Computed values

non-SCC DFTB (tight binding) gives w-BN (space group P63mc) (+2.4% biaxial strain in the (0001) plane, other dimensions held) an energy relative to the unstrained structure of 15.71 meV/atom and an average in-plane stress (tensile positive) of 15.38 GPa.
GGA-PBEsol gives SiGe15 (space group P3m1) (-1% biaxial strain in the (0001) plane) a cell parameter a of 3.964 Å, a cell parameter along the c axis of 26.32 Å, a volumetric mass density of 5.182 g/cm3, an average nearest-neighbour interatomic distance of 2.435 Å, a smallest first-neighbour distance of silicon of 2.419 Å and a d_max from Si to its first coordination shell of 2.422 Å.